intermetallic W2RhAl3 [#166] by rSCAN -> calculated band-gap energy 0.0 eV
intermetallic ScTa2Ga4 [#139], lattice parameters set to ScV2Ga4 values by HSE06 -> calculated band-gap energy 0.0 eV
lithium manganese chloride Li2MnCl4 [#121] by r2SCAN -> calculated band-gap energy 4.5 eV
Mn2Ru5RhGa4 [Cm], +2% biaxial strain in the (010) plane by PBEsol+DMFT (remark: not the ground state) -> calculated band-gap energy 0.0 eV
Bi4Te4SeS [#10], uniaxial strain ∥ [010]: -2.25%, transverse dimensions constant by rev-vdW-DF2 -> calculated band-gap energy 0.2 eV
magnesium mercury zinc telluride Mg2Hg3Zn2Te7 [#160], -2.25% (10-10) biaxial strain by HSE06 -> calculated band-gap energy 0.9 eV
K3BrI2 [#44] by LDA -> calculated band-gap energy 3.6 eV
Y4InS3 [I4/mmm] by HSEsol -> calculated band-gap energy 0.0 eV